{"formula": "Tl2CrF5", "sg": "P4/mmm", "xc": "r²SCAN+U", "energy separation to the next valence band of the same spin [eV]": 0.34}
{"formula": "Fe2SbBr8", "sg": "C2/m", "xc": "r²SCAN+U+rVV10", "energy separation to the next valence band of the same spin [eV]": 0.30}
{"formula": "KCuSbCl6", "sg": "P1", "xc": "r²SCAN+rVV10", "energy separation to the next valence band of the same spin [eV]": 0.03}
{"formula": "FrTlNiF6", "sg": "Imma", "xc": "r²SCAN+U", "energy separation to the next valence band of the same spin [eV]": 0.02}
{"formula": "RbKMnS3", "sg": "P-1", "xc": "r²SCAN+rVV10", "energy separation to the next valence band of the same spin [eV]": 0.00}
{"formula": "Sr5InS6", "sg": "C2/m", "xc": "r²SCAN+rVV10", "energy separation to the next valence band of the same spin [eV]": 1.70}
{"formula": "chromium(II) orthophosphate (Cr3(PO4)2)", "sg": "P-1", "xc": "r²SCAN+U", "energy separation to the next valence band of the same spin [eV]": 0.01}
{"formula": "Rb2CeAcS4", "sg": "P2/m", "xc": "r²SCAN+rVV10", "energy separation to the next valence band of the same spin [eV]": 1.94, "energy distance to the opposite-spin VBM [eV]": 1.97}
{"formula": "Sr5AgO6", "sg": "C2/m", "xc": "r2SCAN meta-GGA", "energy separation to the next valence band of the same spin [eV]": 0.13}
{"formula": "Cu2FeSiSe4", "sg": "I-42m", "xc": "r2SCAN meta-GGA", "energy separation to the next valence band of the same spin [eV]": 0.00}
{"formula": "nickel thiogallate (NiGa2S4)", "sg": "P-3m1", "xc": "r²SCAN+rVV10", "energy separation to the next valence band of the same spin [eV]": 0.05}
{"formula": "Ba7Ca2Mn5O20", "sg": "R-3m", "xc": "r²SCAN+U", "energy separation to the next valence band of the same spin [eV]": 0.13}
{"formula": "KOsBr6", "sg": "R-3m", "xc": "r²SCAN+rVV10", "energy separation to the next valence band of the same spin [eV]": 0.30}
{"formula": "SrLaCuAlO5", "sg": "Pbcm", "xc": "r2SCAN meta-GGA", "energy separation to the next valence band of the same spin [eV]": 0.48}
{"formula": "wurtz-stannite Cu2MnSiS4", "xc": "r2SCAN meta-GGA", "energy separation to the next valence band of the same spin [eV]": 0.05}
{"formula": "NbVO4", "sg": "C2/m", "xc": "r²SCAN+U", "energy separation to the next valence band of the same spin [eV]": 0.00}
{"formula": "NaMoO(P2O7)", "sg": "P212121", "xc": "r²SCAN+U", "energy separation to the next valence band of the same spin [eV]": 0.00}
{"formula": "ZrV2Se4", "sg": "Cm", "xc": "r2SCAN meta-GGA", "energy separation to the next valence band of the same spin [eV]": 0.05}
{"formula": "Cr5Ga", "sg": "Cmmm", "xc": "r2SCAN meta-GGA", "energy separation to the next valence band of the same spin [eV]": 0.03}
{"formula": "CsRb2NpF8", "sg": "I-4m2", "xc": "r2SCAN meta-GGA", "energy separation to the next valence band of the same spin [eV]": 0.00, "energy distance to the opposite-spin VBM [eV]": 1.68}
{"formula": "RbKNiBr4", "sg": "P2_1/m", "xc": "r²SCAN+U+rVV10", "energy separation to the next valence band of the same spin [eV]": 0.00}
{"formula": "CsTl2Cu2F7", "sg": "Immm", "xc": "r2SCAN meta-GGA", "energy separation to the next valence band of the same spin [eV]": 0.02}
{"formula": "CuCo3(PO4)4", "sg": "Pm", "xc": "r²SCAN+U", "energy separation to the next valence band of the same spin [eV]": 0.01}
{"formula": "Rb2RhU3O12", "sg": "R-3m", "xc": "r2SCAN meta-GGA", "energy separation to the next valence band of the same spin [eV]": 0.00}
{"formula": "Na3MnRh3O8", "sg": "R-3m", "xc": "r²SCAN+U", "energy separation to the next valence band of the same spin [eV]": 0.00}
{"formula": "Rb4AgPu3O12", "sg": "Im-3m", "xc": "r2SCAN meta-GGA", "energy separation to the next valence band of the same spin [eV]": 0.19}
{"formula": "LiAg2PdCl6", "sg": "P1", "xc": "r2SCAN meta-GGA", "energy separation to the next valence band of the same spin [eV]": 0.01}
{"formula": "CuZn(SO4)2", "sg": "P2_1/c", "xc": "r2SCAN meta-GGA", "energy separation to the next valence band of the same spin [eV]": 0.04}
{"formula": "C7H9CuNO7P2", "sg": "P-1", "xc": "r²SCAN+rVV10", "energy separation to the next valence band of the same spin [eV]": 0.05}
{"formula": "InB4O7", "sg": "Pmn2_1", "xc": "r2SCAN meta-GGA", "energy separation to the next valence band of the same spin [eV]": 0.00}
{"formula": "Na3CoPd3O8", "sg": "C2/m", "xc": "r²SCAN+U", "energy separation to the next valence band of the same spin [eV]": 0.15}
{"formula": "SrPb2MnBr8", "sg": "P2/m", "xc": "r²SCAN+U+rVV10", "energy separation to the next valence band of the same spin [eV]": 0.12}